DFT results

rev-vdW-DF2 run on tetragonal Ir2Rh (P4/mmm), (110) surface, 7.6 Å film finished: density of states within about 0.2 eV of the Fermi energy = 1.559 states/eV per atom
PBEsol run on tetragonal Sc4Pd5Ag (P4/mmm) finished: density of states within about 0.2 eV of the Fermi energy = 0.579 states/eV per atom
optB88-vdW run on tetragonal Y4Ge2N (I4/mmm) finished: density of states within about 0.2 eV of the Fermi energy = 0.743 states/eV per atom
PBEsol run on orthorhombic UVC2 (Pnma), (100) surface, 11.0 Å film finished: density of states within about 0.2 eV of the Fermi energy = 1.038 states/eV per atom, spin polarisation in the vicinity of the Fermi level = 16.02 %
r2SCAN run on CoZnSn, (100) film, about 10 Å thick (on the ordered crystal's own axes) finished: density of states within about 0.2 eV of the Fermi energy = 0.602 states/eV per atom
HSE06 run on tetragonal TiNiGe2 (P4/nmm), (101) surface, 10.1 Å film finished: density of states within about 0.2 eV of the Fermi energy = 0.438 states/eV per atom
r2SCAN+D4 run on Au3Al2 (Pnma), (100) surface, 11.9 Å film finished: density of states within about 0.2 eV of the Fermi energy = 0.325 states/eV per atom
WC run on trigonal Mn2Ga2Si (P-3m1), (0001) surface, 14.9 Å film finished: density of states within about 0.2 eV of the Fermi energy = 0.616 states/eV per atom, spin polarisation in the vicinity of the Fermi level = -20.13 %, highest spin moment of any atom = 2.933 μ_B